DFT results

Compound	Case	Method	Remark	+1/0 trap level above the valence band edge of amorphous Al2O3 [eV]
V_O near the a-Al2O3/a-SiO2 interface	z = 1.7 Å into a-SiO2 (z = 0 at interface 1), bonding neighbors: 2 Si	HISS	one site in one model; a metastable level in HSE06; the same calculation in HSE06 missed its lab check	3.07